First-principles data

r2SCAN gives In$_{2}$Pt$_{4}$LaCa (#187) a heat of formation of -0.92 eV per atom.
r2SCAN gives Pt$_{5}$MnSi (#123) a heat of formation of -0.63 eV per atom.
r2SCAN+rVV10 gives (XeF2)(N2O4) (P-1) a heat of formation of -0.39 eV per atom.
r2SCAN gives Zr$_{2}$Mg$_{7}$ (#162) a heat of formation of 0.06 eV per atom.
r2SCAN predicts that Au4Zn3 (I4/mmm) has a heat of formation of -0.17 eV per atom.
r2SCAN predicts that InGd$_{3}$S$_{6}$ (#58) has a heat of formation of -1.97 eV per atom.
r2SCAN+rVV10 gives C20H24N2O6 (P-1) a heat of formation of -0.32 eV per atom.
r2SCAN+rVV10 gives La$_{4}$BaSe$_{6}$ (#63) a heat of formation of -2.31 eV per atom.